DFT results

MACE-MPA-0 (machine-learned potential) predicts that ZrTi3MoC4 (space group Cm) has a transverse wave speed cT in a polycrystalline solid of 4.898 km s⁻¹ and a θD^el of 708.5 K.
PET-MAD-S 1.6 (machine-learned potential) predicts that Mg3Zn2Cd4Se9 (space group Cm) has a transverse wave speed cT in a polycrystalline solid of 1.989 km s⁻¹ and a θD^el of 222.9 K.